Formula & Symmetry & Theory & Density of states within about 0.2 eV of the Fermi level [states/eV per atom] \\
\hline
sodium superoxide & P42/mnm, tetragonal & PBEsol & 1.579 \\